DFT results

| Formula | Space group | Case | Functional | Lattice parameter a [angstrom] | Unit cell dimension b [angstrom] | Lattice constant c [angstrom] | Mean dopant–neighbour distance over the 12 closest atoms [angstrom] | Atomic volume change ΔΩ/Ω0 [%] |
|---|---|---|---|---|---|---|---|---|
| FePd2Ni5 | Pbam, orthorhombic | Al on the Fe site (Al_Fe), 1 in 4 | DFT-PBEsol | 5.092 | 10.20 | 3.601 | 2.560 | 0.289 |